DFT results

DFT-PBEsol run on NaHF2 in Pnnm, Cd substituting for Na, 1 in 8 finished: total spin magnetic moment of the cell = 1 μB, highest spin moment of any atom = 0.243 μB
DFT-r2SCAN run on MgBe2P2 in P-3m1, (11-20) surface, 5.4 Å film finished: surface energy γ = 1.02 J m⁻²
BLYP run on SrIr4Zn8 in C2/m, monoclinic, neutral N at an interstitial site (N(i)), 26-atom cell, chemical potentials of the pure elements (remark: doubtful: it includes the strain energy of another functional's geometry) finished: formation energy = 1.46 eV
DFT-PBEsol run on ZrRuCoAl in Imm2, orthorhombic finished: Debye temperature from elastic constants = 476.6 K
r²SCAN+D3(BJ)-ATM run on Mg2Ru2P in C2/m, neutral H interstitial, 30-atom cell finished: DOS within ~0.4 eV of E_F = 0.328 states/eV per atom
DFT-HSE06 run on YCuBC in P4/nmm, (100) surface, 3.5 Å film (remark: doubtful: it includes the strain energy of another functional's geometry) finished: surface energy γ = 1.84 J m⁻²
DFT-PBEsol run on Cd3Zn4Te7 in P1, triclinic, substitutional As on the Te site (As(Te)) (site 3 of 7), 1 of 14 replaced finished: energy of substitution = 1.23 eV
DFT-r2SCAN run on TiNb5Mo6 in Immm, orthorhombic, neutral Nb vacancy defect (Vac(Nb)) (site 3 of 3), cell size N_atoms = 24 finished: DOS within ~0.4 eV of E_F = 0.935 states/eV per atom
DFT (LDA) run on CsRbK2OI2 in I4mm, neutral Cs-on-Rb antisite, 35-atom cell, from the pure elements (remark: doubtful: it includes the strain energy of another functional's geometry) finished: formation energy = -0.19 eV
DFT-r2SCAN run on LaTa3O9 in Pnma, orthorhombic, neutral O vacancy defect (Vac(O)) (site 4 of 6), 52-atom cell, chemical potentials of the pure elements finished: formation energy = 5.62 eV
vdW-DF3-opt1 run on Ca2Pt3CuAl4 in P-4m2, tetragonal, neutral Al vacancy defect (Vac(Al)) (site 1 of 3), 30-atom cell, chemical potentials of the pure elements (remark: doubtful: it includes the strain energy of another functional's geometry) finished: formation energy = 2.28 eV
DFT-r2SCAN run on CaVCrB6 in Imm2 finished: aggregate shear-wave velocity V_S = 6.500 km s⁻¹, Debye temperature from elastic constants = 1011 K
HSE06+D3 run on HfSe2 in R-3m, rhombohedral finished: volume per atom = 26.2 Å3/atom
DFT-HSE06 run on Co5Pd in P-3m1, trigonal, (10-10) facet, 6.6 Å thick film (remark: doubtful: it includes the strain energy of another functional's geometry) finished: surface energy γ = 1.67 J m⁻²
DFT-HSE06 run on Si4CGe3 in Pmm2, orthorhombic, substitutional Pb on the Si site (Pb(Si)) (site 8 of 8), Pb doping level: 12.5% finished: DOS within ~0.4 eV of E_F = 0.106 states/eV per atom
r²SCAN+D4 run on Th2S2SeH2, Bi substituting for Se in a sheet, 1 in 4 finished: total spin magnetic moment of the cell = 1 μB, highest spin moment of any atom = 0.395 μB